| crystal | system | functional | remark | result |
|---|---|---|---|---|
| InGaZnO<sub>4</sub> (amorphous) | Zn atom (bonded to 4 O; 3.31 Å from the defect) at an O vacancy (charge 0; the missing O was bonded to 2 Ga and 1 Zn; nearest metals In at 2.1 Å, Zn at 2.1 Å, Ga at 2.2 Å, Ga at 2.9 Å and In at 3.2 Å) | HSE06 on r2SCAN geometries | such values missed their lab check; a learned potential made the glass | C_Q (e²qQ/h) of ⁶⁷Zn 24.6 MHz |
| solid Zr(C16H20)(BH4)2 (C16H20 has SMILES CC(C)(c1ccc[cH-]1)C(C)(C)c1ccc[cH-]1) | molecular crystal, space group P-1, 2 formula units per primitive cell | r2SCAN+rVV10//rev-vdW-DF2 | the same calculation in rev-vdW-DF2 missed its lab check on differences between like compounds | ΔE<sub>sub</sub> (static, no vibrations) 134.0 kJ mol⁻¹; latent heat of sublimation at 298 K, estimated by subtracting 2RT from the static energy 129.1 kJ mol⁻¹ |